{"compound": "(111)-oriented GeO₂ surface", "space_group": "Pa3̄", "method": "r2SCAN", "VBM depth below vacuum [eV]": 8.27}
{"compound": "ThSiO₄", "space_group": "I4₁/a", "method": "r2SCAN", "net magnetic moment μ [Bohr magnetons per atom]": 0.00}